{"compound": "Ti2NiPd", "space_group": "No. 59", "method": "DFT (r2SCAN)", "density [g/cm³]": 7.52, "energy above competing phases [meV/atom]": 56, "cohesive energy [eV/atom]": 4.95, "states at Fermi level [per eV per atom]": 0.97}
{"compound": "KCaO3(O2)2", "space_group": "No. 5", "method": "DFT (r2SCAN)", "net magnetic moment [μB per atom]": 0.00}
{"compound": "NbSn2", "space_group": "No. 70", "method": "DFT-PBE", "shear modulus [GPa]": 47.6, "Young's modulus [GPa]": 123}
{"compound": "GaTaF6", "space_group": "Fm-3m", "method": "r²SCAN0", "volume [Å³ per atom]": 23.4}
{"compound": "YCrSiO5", "space_group": "C2/c", "method": "r²SCAN+U", "density [g/cm³]": 4.62}
{"compound": "Li3Y2AsP2", "space_group": "R3m", "method": "r²SCANh", "calculated band gap [eV]": 0.39}
{"compound": "Li2MnReO6", "space_group": "No. 148", "method": "DFT (r2SCAN)", "net magnetic moment [μB per atom]": 0.00}
{"compound": "LuBiTa2O8", "space_group": "P2", "method": "DFT (r2SCAN)", "bulk modulus [GPa]": 106, "shear modulus [GPa]": 52, "Young's modulus [GPa]": 135}